First-principles data

## RuPtO4 [P21/c], neutral O vacancy defect (Vac_O) (next to 2 Pt and 1 Ru), 24-atom host supercell, chemical potentials taken from the elemental phases
GGA-PBEsol results
formation enthalpy: 2.50 eV

## Zr2VAl3 [R-3m], neutral Zr-on-vanadium antisite defect (Zr_V), 24-atom host supercell, chemical potentials taken from the elemental phases
DFT-LDA results
formation enthalpy: 0.31 eV

## Rh8Pt3 [C2/m], neutral Rh vacancy defect (Vac_Rh) (site 1 of 4), 33-atom cell, Rh-rich growth conditions
r²SCAN results
formation enthalpy: 1.23 eV

## Y2In3Al3N8 [P-4], neutral Al vacancy defect (Vac_Al) (site 1 of 2), 32-atom host supercell, chemical potentials taken from the elemental phases
r²SCAN results
formation enthalpy: 9.16 eV

## NiAgAl3 [R3m], neutral Ni vacancy defect (Vac_Ni), 35-atom host supercell, chemical potentials taken from the elemental phases
HSE results
remark: doubtful: it includes the strain energy of another functional's geometry
formation enthalpy: 0.88 eV

## Cd2HgZn3S6 [P3m1], neutral Hg-on-Zn antisite defect (Hg_Zn) (site 2 of 3), 36-atom host supercell, chemical potentials taken from the elemental phases
r²SCAN results
formation enthalpy: 1.42 eV

## TaIr [P4/mmm], neutral H interstitial, 32-atom cell, Ta-rich
r²SCAN results
formation enthalpy: 0.17 eV

## Ge6SSeTe4 [Pm], neutral Se self-interstitial (Se_i), 24-atom host supercell, chemical potentials taken from the elemental phases
GGA-PBEsol results
formation enthalpy: 1.21 eV